Calculations on La<sub>2</sub>Pt<sub>3</sub>ZnSn<sub>4</sub> in #115 with r²SCAN yield a lattice constant a of 4.577 Å, a lattice constant c of 10.88 Å, a density of 10.22 g/cm³, a mean distance to the nearest neighbour of 2.814 Å, a shortest distance from Sn to its first shell of neighbours of 2.619 Å and a longest distance from Sn to its first shell of neighbours of 2.702 Å.
With HSE, we obtain for Mg4Sn3S7 in Imm2 a volume of 20.9 Å³ per atom.
With PBEsol+SOC, we obtain for fct CoPt (biaxially strained by +4.5% in the (001) plane, cell otherwise fixed) a calculated band gap of 0.00 eV. Experiment gives unstrained CoPt (phase not stated) a band gap of 0 eV (metallic, no gap).
With r²SCAN, we obtain for Fe<sub>3</sub>Ni<sub>2</sub> in #164 (constrained to the Al<sub>3</sub>Ni<sub>2</sub> lattice) a density of states within about 0.2 eV of the Fermi level of 0.678 states/eV per atom, a spin polarisation near the Fermi level of -62.11 % and a largest spin moment on one atom of 3.166 μB. Experimentally, unstrained Fe0.6Ni0.4 (alloy, Fm-3m) has an ordered moment of 2.44 μB (polycrystal, for Fe, 298 K, disordered, neutron scattering).